a single Al adatom on Mo(110) under 1.5% of biaxial tension / transition-state theory on RPBE with r²SCAN+rVV10's prefactor (remark: not checked against measurements) / k_hop per path along the easiest direction (T = 25 °C) 140000 s⁻¹ / k_hop per path along the easiest direction (T = 100 °C) 4.4e+06 s⁻¹ / k_hop per path along the easiest direction (T = 250 °C) 2.3e+08 s⁻¹ / k_hop per path along the easiest direction (T = 400 °C) 2e+09 s⁻¹
short-circuited W(110)/wurtzite Al0.67Sc0.33N(0001)/W(110) capacitor, 8 cation planes thick, ordered alloy with zigzag chains of the rarer cation, bcc W strained to fit the film, abrupt single-domain model, with 1 N added for each outermost cation at its top interface, at the bottom electrode / LDA on r²SCAN+rVV10 geometries (remark: the same calculation in r2SCAN+rVV10 missed its lab check; an electrode reconstructed; includes any change in the interface's bonding) / change in electron Schottky barrier height on polarization reversal (P away from minus toward the electrode) -0.23 eV
amorphous phase of In-Ga-Zn-O with 3:1:2 cation stoichiometry, Zn atom (neighbours O at 1.97, 2.00, 2.04, 2.11 and 2.13 Å; nearest metal In at 3.10 Å; 2.47 Å from the defect) at interstitial H (charge +1; as a hydroxyl; nearest metals Zn at 2.3 Å, Zn at 2.5 Å, Zn at 2.8 Å, Ga at 3.1 Å and Zn at 3.1 Å) / HSE06 ΔSCF on r²SCAN geometries (remark: not checked against measurements; a learned potential made the glass; without the cell's charged background, about 0.2 eV higher per unit of positive charge) / ΔBE(Zn 2p) relative to the Zn mean in the defect-free film -0.20 eV
isolated Na adatom on Cl-covered Si(111) (Cl bound 1:1 to the top-layer Si atoms) / transition-state theory on PBEsol with r²SCAN+rVV10's prefactor (remark: the same calculation in r2SCAN+rVV10 missed its lab check on barriers) / k_hop per path along the easiest direction (T = 25 °C) 1.4e+10 s⁻¹ / k_hop per path along the easiest direction (T = 100 °C) 4.4e+10 s⁻¹ / k_hop per path along the easiest direction (T = 250 °C) 1.6e+11 s⁻¹
the gas-phase ion-pair formation e⁻ + W(C2Me2)(CO)5 → W(C2Me2)(CO)4⁻ + CO⁺ + e⁻, C2Me2: 2-butyne / PBE0-D3(BJ)//ωB97X-D3(BJ) (remark: not checked against measurements) / thermodynamic energy threshold E_thr at 0 K 13.82 eV
HfOF2 (amorphous), reaction HfI* + F* + SiI4(g) → HfI2* + SiFI3(g) at a top Hf atom (originally bonded to 6 F), 1.39 nm² surface cell / HSE06-D3(BJ)//r²SCAN+rVV10 (remark: not checked against measurements; a state may be metastable; one site of one small amorphous model) / ΔE_uptake of the ligand -0.20 eV
clean Ge(001)-(2×1), reaction BH3(g) → BH2* + H* (dissociative adsorption; BH2 goes to the Ge atom and H to the Sn atom) at neighbouring atoms of two dimers in one row (bare Ge and bare Sn), 2.56 nm² surface cell / transition-state theory on r²SCAN+rVV10 (remark: this method missed its lab check on barriers) / common logarithm of the rate constant in s⁻¹ for the adsorbed reactant to cross the barrier at 300 °C 5.4 / common logarithm of the rate constant in s⁻¹ for the adsorbed reactant to cross the barrier at 400 °C 6.6 / common logarithm of the rate constant in s⁻¹ for the adsorbed reactant to cross the barrier at 500 °C 7.5
wurtzite aluminum nitride, pair made of a substitutional hafnium impurity at the aluminum site and a substitutional hafnium impurity at the aluminum site, global-minimum configuration found for each charge state / DFT-r2SCAN (remark: the spin is unsure; not checked against measurements) / (1+/0) thermodynamic transition level above the valence band edge 3.83 eV / d(ET − EV)/dp, +1/0 level 3 meV/GPa / pressure coefficient of the energy separation from the (+1/0) level up to the CBM 39 meV/GPa
ceria (CeO2), substitutional boron impurity at the cerium site / DFT-HSE06 (remark: r2SCAN misplaces the host's 4f levels; the host's gap may be too narrow; not checked against measurements) / (3+/1+) thermodynamic transition level above the valence band edge 1.62 eV / (3+/1+) thermodynamic transition level below the conduction band edge 2.01 eV / (1+/1-) thermodynamic transition level above the valence band edge 1.68 eV / (1+/1-) thermodynamic transition level below the conduction band edge 1.95 eV
single V atom adsorbed on the pristine β-Mo2N(001) surface / RPBE (remark: the same calculation in r2SCAN+rVV10 missed its lab check on barriers) / lowest hopping diffusion barrier 0.575 eV
zinc-blende gallium antimonide, substitutional oxygen impurity at the antimony site, charge +1, C3v symmetry, local vibrational mode: the highest of 3, 2-fold degenerate / DFT-r2SCAN / ν_harm(¹⁸O) − ν_harm(¹⁶O) for isotopic substitution of the defect O -19.6 1/cm
amorphous In-Zn mixed oxide with a molar In-to-Zn ratio of 1:3, Zn atom (bonded to 4 O; 3.03 Å from the defect) at an O vacancy (charge +2; the missing O was bonded to 4 Zn; nearest metals Zn at 1.5 Å, Zn at 1.9 Å, Zn at 2.8 Å, Zn at 2.9 Å and Zn at 3.0 Å) / DFT-r2SCAN (remark: such values missed their lab check; a learned potential made the glass; includes a lasting rearrangement of the glass) / ⁶⁷Zn C_Q 25.5 MHz / asymmetry parameter of the nuclear quadrupole interaction 0.23
TaCl5 on bare wurtzite-structured ZnO(10-10), adsorbed as the whole molecule, 0.75 per square nanometre / HSE06-D3//r²SCAN+rVV10 (remark: not checked against measurements; at best metastable, as a reacted form is lower in r2SCAN+rVV10; a bond of the surface opens) / E_ads (negative for stable adsorption) -4.22 eV
added silver atom in sp²-hybridized amorphous BN, EF = E_CBM − Eg/2 / PBEsol on r²SCAN geometries (remark: not checked against measurements; the glass is a bond-switching model; the cell was lower at charge 0, which isn't counted) / most stable charge state 1 e
ScAl (space group #221), Cu impurity, rich limits from the elemental reference phases or the onset of spontaneous vacancy formation, neglecting secondary compound phases / DFT-r2SCAN (remark: this method missed its lab check; this route is in doubt) / Q (V_Al mechanism, equilibrium, Sc-rich, from the most stable site) 3.15 eV / equilibrium activation energy Q for diffusion via Al vacancies in the Al-rich limit, measured from its lowest-energy site 4.66 eV
monoclinic gallium oxide, pair made of a native oxygen interstitial and a substitutional hafnium impurity at the gallium site, charge 0, spin 1/2, on the Ga site with 6 O at a mean 2.00 Å, about C1 symmetry, nucleus: O with 3 Ga at 1.81 to 1.96 Å, 4.41 Å from the atom with the most spin / r²SCAN on HSE06 geometries (remark: this charge is never the stable one) / oxygen-17 quadrupole coupling constant (QCC) 6.28 MHz / integrated spin magnetization in the atom's Voronoi volume 0.031 electrons
a shorted capacitor of polar (Pca21) Hf0.5Zr0.5O2 (001) between Mo(110) electrodes, 8 cation planes thick, ordered alloy, bcc Mo strained to fit the film, abrupt single-domain model, polarization counted from cubic fluorite, with Nb in place of the metal of the electrode's first plane at its top interface, polarized away from the top interface / r²SCAN+rVV10 (remark: not checked against measurements) / shift in the top-interface electron SBH from the unmodified interface's -0.52 eV
a 6-layer stack of WSe2 in AbA CaC AbA BcB AbA BcB stacking, sites lettered from the bottom, anions in capitals / optB86b-vdW (remark: not checked against measurements) / a (constrained to the monolayer lattice constant aML) 3.297 angstrom / ΔV (top vacuum − bottom vacuum) -50.6 mV / out-of-plane dipole moment per unit area P_2D (positive upward) -0.448 pC/m
tungsten carbide (space group #187), substitutional platinum impurity at the carbon site / optB86b-vdW on r²SCAN geometries (remark: not checked against measurements) / dissolution energy of Pt with bulk Pt and diamond as reference states 8.08 eV
θ-alumina, pair made of a substitutional fluorine impurity at the oxygen site and a substitutional fluorine impurity at the oxygen site, global-minimum configuration found for each charge state / DFT-r2SCAN (remark: the supercell may bias an open shell's anisotropy; not checked against measurements) / linear strain dependence of the formation energy under in-plane biaxial tension on (001), defect charge -1, Fermi level pinned at the valence band edge -52 meV/% / strain sensitivity of the charged-state formation energy at the VBM, q = -1, uniaxial tensile stress along [100], signed per unit tensile strain -30 meV/%
In2O3 (Ia-3) doped with selenium to 9.5×10²⁰ cm⁻³ (3.12% of the indium sites), r2SCAN cell dimensions of the dopant-free crystal, periodic neutral dopants on 6-coordinate sites with O ligands, local point group 1, spin-orbit effects excluded / TASK on r²SCAN geometries (remark: not checked against measurements; another form is close in energy, and other methods may prefer it) / valence band edge shift due to doping (lowest split component) -0.294 eV / spectral weight of the lowest sublevel of the split valence band edge 12 % / doping-induced shift of the second-lowest sublevel of the split valence band edge -0.124 eV / share of the valence-band-edge spectral weight in the second-lowest split level 23 % / shift of the third-lowest valence-band-edge sublevel upon doping 0.071 eV / percentage spectral weight of the third-lowest split VBM level 50 %
Ge (Fd-3m) with O on 3.12% of the Ge sites (1.4×10²¹ cm⁻³), periodic array of neutral dopants, at the undoped r2SCAN lattice, site symmetry mm2, no spin-orbit coupling, conduction band edge taken at L / HSE06 on r²SCAN geometries (remark: not checked against measurements; the host is distorted throughout the cell; another form is close in energy, and other methods may prefer it; its carriers are neither clearly free nor bound) / dopant-induced CB edge shift (host-core reference) 0.101 eV / CBM spectral weight 74 % / fraction of the conduction band edge state on oxygen 1.0 %
reaction Al(dmap)* → Al* + dmap* on Al/Cu-terminated η2-CuAl(001) (axes b < c < a), dmap: 1-dimethylamino-2-propoxide / harmonic transition-state theory on RPBE//rev-vdW-DF2 (remark: DFT didn't follow the whole path) / log10(k1/s⁻¹), forward step, T = 200 °C 0.4 / log10(k1/s⁻¹), forward step, T = 300 °C 2.6 / log10(k1/s⁻¹), forward step, T = 400 °C 4.2 / 300 °C reverse rate constant per site at unit coverages, log10(k/s⁻¹) 6.4
amorphous In-Ga-Zn oxide (In:Ga:Zn = 1:1:2), O atom (neighbours Ga at 1.88 Å (which has 4 O), Zn at 2.06 Å (4 O), In at 2.15 Å (6 O), In at 2.44 Å (6 O)), defect-free, quenched sample 5, 1 eV broadening, energy scale calibrated to ZnO's measured peak / r²SCAN with half a core hole (remark: not checked against measurements; a learned potential made the glass) / σ_peak (O K-edge absorption, 1st of 3 peaks) 1.17 Mb / σ_peak (O K-edge, 2nd of 3 peaks) 1.15 Mb / O K-edge XANES intensity at the top of peak 3 of 3 (as a cross section) 0.46 Mb